| compound | symmetry | theory | V/N [Å^3/atom] |
|---|---|---|---|
| Ir2TiAl | I4/mmm | r²SCAN | 14 |
| diyttrium triselenide (Y2Se3) | C2/m, #12 | r2SCAN+rVV10 | 28 |